According to MACE-MPA-0 (machine-learned potential), La2Cu2SO3 (R-3m) has an E_form of -1.92 eV atom⁻¹.

According to r2SCAN+D3(BJ), an isolated sheet of ZrNbTe4 (C2/m) (2-layer-thick film) has a computed band gap of 0.00 eV.

According to SG4, a neutral Nb-on-W antisite (site 2 of 3) in NbW7 (R-3m) (32-atom host supercell) has an electronic density of states near the Fermi level (within about 0.4 eV) of 0.412 states/eV per atom.

According to r2SCAN+rVV10, the (010) surface of KMnF4 (P21/c) (11.5 Å film) has a largest on-site spin moment of 3.413 μB.

At the hybrid DFT (HSE06) level, the (110) surface of V2MoCr (P4/mmm) (6.3 Å film) (remark: doubtful: it includes the strain energy of another functional's geometry) shows a γ_surf of 3.20 J m-2.

According to DFT (r2SCAN), RbMnVBr6 (P312) has a near-EF spin polarization of 100 % and a largest on-site spin moment of 4.563 μB.

At the hybrid DFT (HSE06) level, a (001)-cut slab of NiGaO3 (~9 Å thick ({0001} of the parent hexagonal lattice), outermost Ga replaced by In) shows a net spin moment of 0.20 Bohr magnetons per atom.

According to DFT (PBEsol), a (11-20)-oriented surface of Sr2CoCuP2 (P-6m2) (5.9 Å thick layer) has a γ_surf of 1.13 J m-2.

According to DFT (r2SCAN), substitutional S on the O site (site 4 of 4) in Ba3Sr4O7 (Immm) (1 of 14 replaced) has a substitution energy E_sub of 1.72 eV.

At the hybrid DFT (HSE06) level, Cs2RuF2I4 (I4/mmm) shows a computed band gap of 1.80 eV.

At the mBEEF level, a (110)-oriented surface of pyrite-type magnesium dioxide (6.8 Å thick layer) shows an electron affinity (EA) of 2.50 eV.

According to DFT (r2SCAN), a (110)-oriented surface of NH4At (P-43m) (12.3 Å thick layer) has an electron affinity (EA) of 2.26 eV.